DFT results

At the r²SCAN level, a dilute P solute in platinum digermanide in Pa-3 shows a heat of solution of P of -0.67 eV, a heat of solution of P at saturation of 0.02 eV, a change of volume by one atom of P of -4.9 Å³ and an excess of the heat at saturation over that from the element of 0.68 eV.